Q: What does BEEF-vdW give for PdPtCu2O4 in P2/m?
A: The cell volume per atom is 11.8 A^3/atom.

Q: What does r2SCAN give for RbMg4Sb3 (rubidium magnesium antimonide) in P4/mmm, No. 123 (+1% uniaxial deformation along [001])?
A: The cell volume per atom is 31.6 A^3/atom.

Task: estimate the r2SCAN result for LaTlSe2 (lanthanum thallium selenide) in R-3m, No. 166.
Answer: cell volume per atom 32.3 A^3/atom

Q: What does r2SCAN give for Ti4AlC2Se in P-6m2, No. 187?
A: The cell volume per atom is 13.7 A^3/atom.

Q: What does r2SCAN give for Pb6CdSnSe8 in P2/m?
A: The cell volume per atom is 28.4 A^3/atom.

Q: What does optB86b-vdW give for PtPd3P (platinum palladium phosphide) in C2/m, No. 12?
A: The cell volume per atom is 15.2 A^3/atom.

Task: estimate the PET-MAD-S 1.6 (machine-learned potential) result for Fr9Bi2Sb (francium bismuth antimonide) in Immm, No. 71 ((010) biaxial strain, ε = -1.5%) (remark: doubtful: it relaxed to a cell whose proportions differ from the given one's by over 8%).
Answer: cell volume per atom 58.5 A^3/atom

Q: What does PBEsol give for anti-K2NiF4-type Ca4As2O?
A: The cell volume per atom is 22.2 A^3/atom.